Computed values

Q: What does GGA-PBEsol give for Pt<sub>4</sub>SiGe<sub>3</sub> in No. 6 (+3% biaxial strain in the (001) plane, other dimensions held)?
A: The D(E) averaged from about 0.2 eV below to about 0.2 eV above E<sub>F</sub> is 0.268 states/eV per atom, the E<sub>strained</sub> − E<sub>unstrained</sub> is 30.60 meV atom⁻¹ and the average in-plane stress (σ<sub>xx</sub> + σ<sub>yy</sub>)/2 (tensile > 0) is 9.630 GPa.

Task: estimate the r²SCAN result for MoWB<sub>2</sub> in No. 119.
Answer: D(E) averaged from about 0.2 eV below to about 0.2 eV above E<sub>F</sub> 0.311 states/eV per atom

Task: estimate the GGA-PBEsol result for BaHgPb in C2/m (+4.5% biaxial strain in the (001) plane, other dimensions held) (remark: doubtful).
Answer: D(E) averaged from about 0.2 eV below to about 0.2 eV above E<sub>F</sub> 0.293 states/eV per atom

Task: estimate the vdW-DF-cx result for CuSe in Fm-3m.
Answer: D(E) averaged from about 0.2 eV below to about 0.2 eV above E<sub>F</sub> 0.537 states/eV per atom, mean magnitude of the group velocity on the Fermi surface 7.997 10⁵ m/s and energy relative to the P63/mmc phase -39.83 meV atom⁻¹